DFT results

We ran r2SCAN+rVV10 on CsLa2PS2 (space group P63/mmc) and found that its atomic volume is 30.7 Å³ per atom.

When HgBe2Te3 (space group Imm2) is calculated with r2SCAN+rVV10, the atomic volume is 25.8 Å³ per atom.